Calculated properties

## wurtzite aluminum nitride in P6_3mc, Zr substitutional on Al adjacent to a Zr substitutional on Al (Zr_{Al}–Zr_{Al}), charge +1, spin 1/2, about Cs symmetry, nucleus: Al with 4 N at 1.86 to 1.90 Å, 3.15 Å from the atom with the most spin, mean of 2 alike
r²SCAN on HSE06 geometries results
e²qQ/h of ²⁷Al: -3.79 MHz
net spin within the atom's Voronoi cell: 0.004 electrons

## α-alumina, Zn substitutional on Al adjacent to a C substitutional on O (Zn_{Al}–C_{O}), charge +2, spin 1/2, about C1 symmetry, nucleus: Al with 5 O at 1.84 to 1.99 Å and 1 C at 2.18 Å, 2.18 Å from the atom with the most spin
PBEsol on HSE06 geometries results
e²qQ/h of ²⁷Al: 5.05 MHz
net spin within the atom's Voronoi cell: 0.030 electrons